{"compound": "AlNb6Sn", "space_group": "No. 200", "method": "r²SCAN", "shear modulus G [GPa]": 63.2, "Young's modulus of elasticity [GPa]": 168, "Poisson's ratio": 0.33, "A^U": 0.66}
{"compound": "Ca2NiRh2", "space_group": "No. 71", "method": "r²SCAN with spin–orbit coupling", "orbital magnetic moment of rhodium with spins along [3 0 −4] [Bohr magnetons]": 0.033, "orbital moment μL of Rh for spins parallel to [1 0 0.17] [Bohr magnetons]": 0.043}